## isolated slab with 6 metal-atom layers built from bulk ferroelectric Pca21 Hf₀.₅Zr₀.₅O₂ in the (010) orientation, c-axis polarization, alternating hafnium and zirconium planes, HCl uptake of 2 per 27 Å² per side
r²SCAN+rVV10 results
remark: not checked against measurements; the bare film is only metastable; sensitive to the arrangement of H
ionisation energy change ΔIE from the bare film (bulk band-edge reference, two-face average): 1.01 eV

## isolated slab with 8 metal-atom layers built from bulk ferroelectric Pca21 HfO₂ in the (011) orientation, polar c direction, ε∥ = -3% (biaxial), each 35 Å² cell carrying 1 extra OH⁻ on its positive surface and 1 extra H⁺ on its negative surface
r²SCAN+rVV10 results
remark: not checked against measurements; the bare film is only metastable; it may have no barrier to the lower form; sensitive to the arrangement of H; only metastable
ionisation energy change ΔIE from the bare film (bulk band-edge reference, two-face average): -0.51 eV